Computed values

formula; symmetry; case; method; remark; result
SbSc₂Se; Pnma, No. 62; (100) slab, 13.5 Å thick layer; DFT-PBEsol; -; N(E) within ~0.2 eV of EF 0.582 states/eV per atom
Pd₃Pt₃Rh; R3̄, No. 148; (101̄1) slab, 11.4 Å thick layer; DFT-PBEsol; -; N(E) within ~0.2 eV of EF 1.930 states/eV per atom
HfNTi₂; Cmmm, No. 65; -; r2SCAN+SOC; -; "N(E) within ~0.2 eV of EF 0.416 states/eV per atom; ⟨vF⟩ 3.699 10⁵ m/s"
D03 Fe₃Ge; -; (110) slab, 6.0 Å thick layer; MGGAC; -; "N(E) within ~0.2 eV of EF 0.691 states/eV per atom; largest atomic spin magnetic moment 2.974 μB"
Cu₅Ge; Cmmm, No. 65; -; DFT-PBEsol; -; "N(E) within ~0.2 eV of EF 0.303 states/eV per atom; GH 51.28 GPa; polycrystalline Young's modulus (Hill) 138.7 GPa; Poisson's ratio νH in the Hill approximation 0.352; vL (polycrystal) 4.972 km s⁻¹; polycrystalline transverse sound velocity 2.376 km s⁻¹"
CoNi₅Rh₄; C2/m, No. 12; (110) slab, 10.5 Å thick layer; HSEsol; doubtful: the run may have ended in a false, metastable or unconverged electronic or spin state; "N(E) within ~0.2 eV of EF 0.364 states/eV per atom; spin polarization ratio near the Fermi energy -36.85 %"
Mo₅Nb; C2/m, No. 12; (010) slab, 8.9 Å thick layer; WC; doubtful; N(E) within ~0.2 eV of EF 0.791 states/eV per atom
SiZr₂; P6̄2m, No. 189; (101̄0) slab, 6.3 Å thick layer; DFT-PBEsol; -; N(E) within ~0.2 eV of EF 1.532 states/eV per atom